Ag₂FeCuP₂O₈ [P-4] (on the lattice of Ag2FeCuAs2O8) was studied in AM05, where its calculated Eg equals 0.00 eV.

ZrNb₂WC₄ [C2/m] was studied in DFT (LDA), where its calculated Eg equals 0.00 eV.

VZrInAl [P4mm] was studied in DFT-PBEsol, where its lowest zone-center optical phonon frequency (negative if imaginary) equals 109.2 cm^-1.

Within WC, Bi2LaInO6 [R3] (remark: doubtful) is found to have a harmonic mean of the directional hole effective masses of 4.148 m_e.

Within rev-vdW-DF2, GaB3N4 [Imm2] (at 4 GPa) (remark: doubtful) is found to have a harmonic mean of the directional hole effective masses of 0.750 m_e.

Pb₃SSeTe [Imm2] was studied in DFT-r2SCAN, where its formation energy from the elements equals -0.60 eV/atom.

Zr2S [P63/mmc] was studied in DFT-PBEsol, where its atomic volume equals 19.7 Å³/atom.

TiNi₂Ga [P4/mmm] (+1.6% biaxial strain in the (001) plane) was studied in DFT-PBEsol, where its density of states within about 0.2 eV of the Fermi energy equals 0.836 states/eV per atom, its average Fermi velocity equals 2.346 10⁵ m/s, its strain energy Es equals 4.026 meV atom⁻¹ and its average in-plane stress (tensile positive) equals 3.509 GPa.

PbWO₃ [Cmmm] was studied in DFT-r2SCAN, where its formation energy from the elements equals -1.66 eV/atom.

Cd₅HgS₅Te [P3m1] (at 4 GPa) was studied in DFT-r2SCAN, where its volume change equals -6.071 %.

Ta₂Mo₃ [I4/mmm] was studied in PET-OMat-S (machine-learned potential), where its bulk modulus B0 equals 231 GPa.

Within DFT-PBEsol, Cu₅Al₆ [Immm] (on the lattice of Pt5Al6) is found to have a density of states within about 0.4 eV of the Fermi energy of 0.315 states/eV per atom.